{"formula": "ordered Ga0.75Al0.25P", "sg": "P-43m", "case": "Ar in an interstitial position (Ar_i), chemically ordered alloy", "xc": "r²SCAN with HSE06 band edges", "remark": "the carriers may be the host's own; a lower state may be missing", "(2+/0) CTL above the VBM [eV]": 0.62, "(2+/0) CTL below the CBM [eV]": 1.67}
{"formula": "alpha-GaN", "case": "Mn atom occupying a Ga lattice site complexed with F in an interstitial position (Mn_Ga–F_i), ground-state configuration in each charge state", "xc": "r²SCAN", "remark": "not checked against measurements", "(1+/0) CTL above the VBM [eV]": 0.43, "pressure coefficient of the (+1/0) transition level relative to the valence band maximum [meV/GPa]": 4, "pressure coefficient of the energy separation from the (+1/0) level up to the CBM [meV/GPa]": 32}
{"formula": "ferroelectric SrBi2Ta2O9", "case": "C atom occupying a Ta lattice site (CTa)", "xc": "DD-RSH-CAM", "remark": "this method missed its lab check", "(3+/2+) CTL above the VBM [eV]": 1.60, "(3+/2+) CTL below the CBM [eV]": 2.83, "(2+/1-) CTL above the VBM [eV]": 1.66, "(2+/1-) CTL below the CBM [eV]": 2.78}
{"formula": "zinc-blende ZnS", "case": "N atom occupying a S lattice site (NS), total spin moment of 0 μB in the +1 charge state and 1 μB in the 0 charge state", "xc": "HISS", "remark": "it has rearranged away from the named sites; this method missed its lab check", "(1+/0) CTL above the VBM [eV]": 0.24, "(1+/0) CTL below the CBM [eV]": 3.68}
{"formula": "ferroelectric LiNbO3", "sg": "R3c", "case": "Pt atom occupying a Li lattice site (PtLi)", "xc": "r²SCAN with HSE06 band edges", "remark": "spin-orbit coupling matters here, and is left out; less sure for a partly filled d or f shell; an unsure finite-size correction; the carriers may be the host's own; a charge may not be stable; the host's gap is unsure", "(5+/4+) CTL above the VBM [eV]": 0.74, "(5+/4+) CTL below the CBM [eV]": 4.29}
{"formula": "rutile TiO2", "sg": "P42/mnm", "case": "Co on Ti's site, net spin 1 μB at charge 0 and 2 μB at charge -1, in a metastable form at charge -1", "xc": "DD-r²SCAN", "remark": "the same atoms are lower as another defect; a lower electronic state was found; depends on the cell's size", "(0/1-) CTL above the VBM [eV]": 0.87, "(0/1-) CTL below the CBM [eV]": 2.61}
{"formula": "4H-SiC", "case": "Be atom occupying a Si lattice site complexed with a Cl atom occupying a C lattice site (BeSi–ClC), ground-state configuration in each charge state", "xc": "r²SCAN", "remark": "its two charges lie on unlike sites or axes; not checked against measurements", "(1+/0) CTL above the VBM [eV]": 2.03, "pressure coefficient of the (+1/0) transition level relative to the valence band maximum [meV/GPa]": 8, "pressure coefficient of the energy separation from the (+1/0) level up to the CBM [meV/GPa]": -5}
{"formula": "rhombohedral MoS2", "case": "Gd atom occupying a Mo lattice site (GdMo)", "xc": "DD-RSH-CAM", "remark": "a charge may not be stable; this method missed its lab check; 4f levels left out", "(2-/3-) CTL above the VBM [eV]": 1.14, "(2-/3-) CTL below the CBM [eV]": 0.18}
{"formula": "ordered Ga0.875Al0.125As", "sg": "F-43m", "case": "Ba atom occupying an Al lattice site (BaAl), chemically ordered alloy", "xc": "DD-RSH-CAM", "remark": "spin-orbit coupling matters here, and is left out; this method missed its lab check", "(1+/0) CTL above the VBM [eV]": 0.30, "(1+/0) CTL below the CBM [eV]": 1.40, "(0/1-) CTL above the VBM [eV]": 0.79, "(0/1-) CTL below the CBM [eV]": 0.91}
{"formula": "ordered ZnSe0.25S0.75", "sg": "P-43m", "case": "W in an interstitial position (W_i), chemically ordered alloy", "xc": "r²SCAN with HSE06 band edges", "remark": "a lower state may be missing; spin-orbit coupling matters here, and is left out; less sure for a partly filled d or f shell; the host's gap may be too narrow", "(2+/1+) CTL above the VBM [eV]": 1.70, "(2+/1+) CTL below the CBM [eV]": 1.33, "(1+/0) CTL above the VBM [eV]": 2.45, "(1+/0) CTL below the CBM [eV]": 0.59, "(0/1-) CTL above the VBM [eV]": 2.74, "(0/1-) CTL below the CBM [eV]": 0.29}
{"formula": "adatom of H on free-standing monolayer WSe2 (2H) under 2% biaxial compression", "xc": "r²SCAN+rVV10", "remark": "the same atoms are lower as another defect; such values missed their lab check", "(1+/0) CTL above the VBM [eV]": 0.62, "(1+/0) CTL below the CBM [eV]": 1.14, "ε(+1/0) vs. vacuum [eV]": -4.64, "(0/1-) CTL above the VBM [eV]": 1.46, "(0/1-) CTL below the CBM [eV]": 0.31, "ε(0/-1) vs. vacuum [eV]": -3.81}
{"formula": "ordered Mg0.25Zn0.75Se", "sg": "P-43m", "case": "In atom occupying a Mg lattice site (InMg), chemically ordered alloy", "xc": "HSE06 + a hydrogenic model with r²SCAN's band mass", "remark": "the host's gap may be too narrow; this method missed its lab check", "(1+/0) CTL above the VBM [eV]": 2.61, "(1+/0) CTL below the CBM [eV]": 0.03}